Simulation summary

optB88-vdW//r2SCAN+rVV10 gives the reaction Mo(NMe2)4 → Mo(NMe2)3* + NMe2* (Mo(NMe2)4 = tetrakis(dimethylamido)molybdenum) on a-HfO2 with an OH site density of 6.7 sites/nm² (1.19 nm² cell) (remark: r2SCAN+rVV10 missed its lab check on barriers; a lower path may exist; a spin crossing wasn't calculated; a structure isn't fully relaxed; crowded by its periodic images; one patch of a glass that a learned potential made; other bonds change too; the path was followed in a higher electronic state) a surface reaction barrier starting from the adsorbed state of 1.27 eV and a transition-state energy relative to the separated reactants of -0.10 eV.
r2SCAN+rVV10 predicts that the reaction MoF6 → MoF5(Cl)* + F* (in which the surface's Si-Cl bond parts, with what it took from the surface in brackets) on Cl/NH-terminated β-Si3N4(0001) (6.0 Cl nm⁻², 6.0 NH nm⁻²) (1.50 nm² cell) has a d_TS(F–Si) of the bond formed in the reaction of 1.91 Å, a Si–Cl separation at the saddle point for the bond that breaks of 2.49 Å, a lower bound for the imaginary normal-mode frequency of the first-order saddle point of 96 cm-1 and a zero-point energy correction to the transition-state energy relative to the separated reactants of 0.04 eV.
rev-vdW-DF2//r2SCAN+rVV10 gives the reaction RuCp2 → Ru(C5H5)* + C5H5* (opening one of the surface's Si-O bonds; RuCp2 = bis(cyclopentadienyl)ruthenium) on a-SiO2 substrate with 4.1 Si-CH3 sites per square nanometre (1.45 nm² cell) (remark: r2SCAN+rVV10 missed its lab check on barriers; may include the release of crowding strain; one patch of a glass that a learned potential made; the saddle may be that of another motion; the slab may have a lower form) a surface reaction barrier starting from the adsorbed state of 4.55 eV and a transition-state energy relative to the separated reactants of 4.06 eV.
r2SCAN+rVV10 gives the reaction Si2Cl6 → SiCl3* + SiCl3* on bare TiN(100) (1.16 nm² cell) a zero-point energy correction to the transition-state energy relative to the separated reactants of -0.05 eV.
rev-vdW-DF2//r2SCAN+rVV10 predicts that the reaction MoCl5 → MoCl4* + Cl* at a full inhibitor layer of imidazole (bound by imidazole → C3H3N2* + ½ H2; 6.1 per nm²), less one molecule per cell, on bare W(110) (1.48 nm² cell) (remark: not checked against measurements; the inhibitors move aside, over an unknown barrier) has a reaction energy from the separated reactants to the adsorbed products of -3.05 eV.
transition-state theory on optB88-vdW//r2SCAN+rVV10 predicts that the reaction Cu(hfac)2 → Cu(hfac)* + hfac* (Cu(hfac)2 = bis(hexafluoroacetylacetonato)copper) at a full inhibitor layer of aniline (bound by aniline → C6H6N* + ½ H2; 1.9 per nm²) on Ru (0001), bare (1.57 nm² cell, gas at 10 Pa) (remark: not checked against measurements; from a constrained structure, not a true saddle; with estimated vibrations) has a log10 of the site-normalised net rate (s⁻¹) at 150 °C, parallel reactions not considered of 4.1, a log10 of the site-normalised net rate (s⁻¹) at 250 °C, parallel reactions not considered of 4.0 and a log10 of the site-normalised net rate (s⁻¹) at 350 °C, parallel reactions not considered of 4.0.
transition-state theory on rev-vdW-DF2//r2SCAN+rVV10 gives (2,4-dimethylpentadienyl)(ethylcyclopentadienyl)ruthenium adsorbed on a full inhibitor layer of 3-hexyne (bound by hexyne → C6H9* + ½ H2; 2.7 per nm²) on Cu (111), bare (1.48 nm² cell, gas at 10 Pa) (remark: not checked against measurements; with estimated vibrations) a log₁₀ of the equilibrium fractional surface coverage of the undissociated molecule at 250 °C, reactions excluded of -10.3.
transition-state theory on r2SCAN+rVV10 gives the reaction MoF6 → MoF4* + F* + F* at a full inhibitor layer of (dimethylamino)trimethylsilane (bound by SiMe3(NMe2) → SiC5H14N* + ½ H2; 2.0 per nm²) on Mo (110), bare (1.54 nm² cell, gas at 10 Pa) (remark: not checked against measurements; other bonds change too; the inhibitors move aside, over an unknown barrier; with estimated vibrations) a log10 of the site-normalised net rate (s⁻¹) at 250 °C, parallel reactions not considered of 4.2, a log10 of the site-normalised net rate (s⁻¹) at 400 °C, parallel reactions not considered of 4.1 and a log10 of the site-normalised net rate (s⁻¹) at 550 °C, parallel reactions not considered of 4.1.